Computed values

C18H20CuN2O10S2 (space group #2) by r2SCAN+rVV10 => energy separation between the spin-up and spin-down valence band maxima 0.70 eV, fully spin-polarised energy range at the bottom of the conduction band 0.15 eV
FrAsSe3 (space group P21) by r2SCAN + spin-orbit coupling => r²SCAN bandgap including SOC 1.57 eV
CsSr2PaO5 (space group #71) by HSE06 hybrid DFT => theoretical minimum direct band gap 5.18 eV, theoretical electronic band gap Eg with SOC included 4.91 eV, theoretical minimum vertical band gap in the presence of SOC 4.91 eV
YPdAl4Ge2 (space group #166) by r2SCAN meta-GGA => elastic constant C11 175 GPa, elastic constant C12 61.5 GPa, elastic constant C13 46.7 GPa, elastic constant C33 167 GPa, elastic constant C44 53.2 GPa, elastic constant C14 11.7 GPa